Q: What does DFT-PBEsol give for LaEuP2O8 (#119) (+1% isotropic strain within the (110) plane)?
A: The density of states within about 0.4 eV of the Fermi level is 0.718 states/eV per atom, the spin polarisation near the Fermi level is 92.97 %, the largest spin moment on one atom is 6.033 μB, the energy relative to the unstrained cell is 1.049 meV/atom and the mean in-plane stress, positive in tension is 1.411 GPa.

Q: What does revTPSS give for MoCuAl10 (#148)?
A: The density of states within about 0.4 eV of the Fermi level is 0.495 states/eV per atom.

Q: What does DFT-PBEsol give for RuCo3Si8 (Cmmm)?
A: The density of states within about 0.4 eV of the Fermi level is 0.397 states/eV per atom.

Task: estimate the DFT-r2SCAN result for CdSnZnO3 (#99) (with the lattice vectors of MgSnZnO3) (remark: doubtful).
Answer: density of states within about 0.4 eV of the Fermi level 0.101 states/eV per atom

Task: estimate the RPBE+D3 result for InLiO (#12) (under 4 GPa pressure).
Answer: density of states within about 0.4 eV of the Fermi level 0.128 states/eV per atom

Q: What does DFT-PBEsol give for Hf2ZrNbO8 (Pmm2) (remark: doubtful)?
A: The density of states within about 0.4 eV of the Fermi level is 0.307 states/eV per atom.

Task: estimate the TPSS result for SrCaNi5Zn5 (Cmm2) (-3% uniaxial strain along [100]).
Answer: density of states within about 0.4 eV of the Fermi level 0.525 states/eV per atom, energy relative to the unstrained cell 7.706 meV/atom and uniaxial stress, positive in tension -3.501 GPa

Q: What does DFT (LDA) give for Sn6C5Ge (#156)?
A: The density of states within about 0.4 eV of the Fermi level is 0.220 states/eV per atom.

Task: estimate the DFT-r2SCAN result for ordered W0.5Mo0.5N (#9) (+0.5% isotropic strain within the (010) plane).
Answer: density of states within about 0.4 eV of the Fermi level 0.318 states/eV per atom, energy relative to the unstrained cell 1.065 meV/atom and mean in-plane stress, positive in tension 3.539 GPa

Q: What does DFT-PBEsol give for Ti3Mo3Al2C4 (#156) (under 5 GPa pressure)?
A: The density of states within about 0.4 eV of the Fermi level is 0.404 states/eV per atom.

Task: estimate the GFN1-xTB (tight binding) result for Ge3Si3C (Cm) (+2% uniaxial strain along [001], other dimensions held).
Answer: density of states within about 0.4 eV of the Fermi level 0.104 states/eV per atom

Task: estimate the DFT-PBEsol result for Li3Fe3PdO8 (R-3m) (+1.6% biaxial strain in the (0001) plane) (remark: doubtful: two programs disagree under PBEsol).
Answer: density of states within about 0.4 eV of the Fermi level 0.386 states/eV per atom